Task: estimate the r²SCAN+rVV10 result for m-tantalum trisulphide.
Answer: bulk modulus K 48 GPa

Q: What does r²SCAN+rVV10 give for the (001) surface plane of Bi3TaO7 in P-1?
A: The VBM depth below vacuum is 6.01 eV.

Q: What does r²SCAN give for Fe3CoAl4 in I4/mmm?
A: The spectral width of the hyperbolic region is 0.00 eV, the C* (CIE L*C*h) is 6, the CIELAB lightness is 75, the CIELAB a* is 3, the yellowness (b*) is 4 and the minimum plasma energy over polarizations is 2.96 eV.

Q: What does r²SCAN give for molybdenum in Im-3m?
A: The spectral width of the hyperbolic region is 0.00 eV, the C* (CIE L*C*h) is 1, the CIELAB lightness is 81.8, the CIELAB a* is -1, the yellowness (b*) is 0.0 and the minimum plasma energy over polarizations is 8.67 eV.